{"compound": "monoclinic Al2 As1 In4 P2 Sb3", "space_group": "Pm", "method": "PET-OMAD-S (machine-learned potential)", "vL (polycrystal) [km s⁻¹]": 4.117, "polycrystalline transverse sound velocity [km s⁻¹]": 2.190, "Debye temperature (elastic) [K]": 239.2}
{"compound": "trigonal Ti-Mo compound TiMo₂", "space_group": "P-3m1", "system": "(10-11) face, 8.9-Å-thick slab", "method": "HSE06", "calculated E_gap [eV]": 0.00}
{"compound": "Ru3RhAl4", "space_group": "I4/mmm", "method": "PBEsol", "bulk modulus K [GPa]": 219}
{"compound": "tetragonal Fe-Co-Ga compound FeCo₅Ga₄", "space_group": "P4/mmm", "system": "(110) face, 8.0-Å-thick slab", "method": "HSE06", "calculated E_gap [eV]": 0.00}
{"compound": "Ba3MgGe2", "space_group": "Ibam", "system": "(010) surface, 7.7 Å film", "method": "HSE06", "E_surf [J/m²]": 0.40}
{"compound": "NiPS", "space_group": "P21/c", "system": "(010) surface, 5.5 Å film", "method": "MACE-MPA-0 (machine-learned potential)", "E_surf [J/m²]": 0.44}
{"compound": "cubic Ba-Au-Cu compound Ba₂AuCu", "space_group": "Fm-3m", "system": "(110) face, 5.5-Å-thick slab", "method": "v2-sregTM", "calculated E_gap [eV]": 0.00}
{"compound": "orthorhombic Al4 As3 Sb1", "space_group": "Amm2", "system": "Sn substituting for Sb, substituted fraction x = 1/4", "method": "MACE-MPA-0 (machine-learned potential)", "energy of substitution [eV]": 0.83}
{"compound": "rhombohedral Ba-Mg-Au-Ag compound BaMgAuAg", "space_group": "R3m", "system": "(11-20) face, 4.7-Å-thick slab", "method": "r2SCAN+SOC", "remark": "doubtful: it includes the strain energy of another functional's geometry", "E_surf [J/m²]": 0.67}
{"compound": "orthorhombic As1 F6 H2 Li1 O1", "space_group": "Imma", "system": "Mn substituting for Li, substituted fraction x = 1/4", "method": "r2SCAN+rVV10", "remark": "doubtful: it includes the strain energy of another functional's geometry", "energy of substitution [eV]": 2.48}
{"compound": "hexagonal Cu1 La3 S7 Si1", "space_group": "P6₃", "system": "O substituting for S (site 2 of 3), substituted fraction x = 1/14", "method": "SevenNet-l3i5 (machine-learned potential)", "energy of substitution [eV]": -0.94}
{"compound": "orthorhombic Cd1 S3 Te2 Zn4", "space_group": "Imm2", "system": "(010) face, 8.1-Å-thick slab", "method": "r2SCAN+D3(BJ)-ATM", "E_surf [J/m²]": 0.46}
{"compound": "Sc5Sb4Bi", "space_group": "Immm", "method": "HSE06", "density of states within about 0.4 eV of the Fermi energy [states/eV per atom]": 0.126}
{"compound": "tetragonal Y-Pt-Ag compound Y₂PtAg", "space_group": "P4/mmm", "system": "neutral Y on the Pt site, 32-atom supercell, referenced to the pure elements", "method": "PET-OMat-S (machine-learned potential)", "formation energy [eV]": 3.35}
{"compound": "trigonal Hf-V-W compound HfV₈W₃", "space_group": "P3m1", "system": "neutral Hf on the vanadium site (site 1 of 4), 36-atom supercell, referenced to the pure elements", "method": "r2SCAN", "formation energy [eV]": 1.41}
{"compound": "tetragonal Co₄AlB (cobalt aluminum boride)", "space_group": "I422", "method": "OFR2", "remark": "doubtful: it includes the strain energy of another functional's geometry", "excess enthalpy over a mechanical mixture of I4/mcm Co₂B and I4/mcm Co₂Al [meV per atom]": 122.6}
{"compound": "tetragonal Ba-Ca compound Ba₈Ca", "space_group": "I4/mmm", "system": "(100) face, 12.8-Å-thick slab", "method": "HISS", "calculated E_gap [eV]": 0.00}
{"compound": "AuGa2", "space_group": "Fm-3m", "system": "(111) surface, 3.5 Å film", "method": "r2SCAN", "remark": "doubtful", "WF [eV]": 4.27}
{"compound": "orthorhombic BaPbTa₂O₆ (barium lead tantalum oxide)", "space_group": "Cmmm", "system": "S substituting for O (6-fold site), substituted fraction x = 1/18", "method": "vdW-DF2", "density of states within about 0.4 eV of the Fermi energy [states/eV per atom]": 0.396}
{"compound": "orthorhombic Sr-Ir-Ga-Sn compound SrIr₂GaSn", "space_group": "Cmme", "method": "r2SCAN", "length of lattice vector a [Å]": 6.250, "cell length b [Å]": 6.252, "lattice parameter c [Å]": 10.58}
{"compound": "monoclinic Ca4 F5 H3", "space_group": "Pm", "method": "N12", "calculated E_gap [eV]": 4.49}
{"compound": "hexagonal W-Rh compound WRh₅", "space_group": "P-62m", "method": "r2SCAN+D3(BJ)-ATM+SOC", "density of states within about 0.2 eV of the Fermi energy [states/eV per atom]": 1.014}
{"compound": "monoclinic Ge5 S2 Se2 Te1", "space_group": "Cm", "system": "(010) face, 3.9-Å-thick slab", "method": "HISS+SOC", "calculated direct gap Eg,dir [eV]": 1.720}
{"compound": "rhombohedral Ga-Al compound Ga₂Al₃", "space_group": "R-3m", "system": "neutral native Al interstitial, supercell of 65 atoms, under aluminum-rich conditions", "method": "PBEsol", "remark": "doubtful: a label or description may not fit the structure that was computed", "formation energy [eV]": 1.38}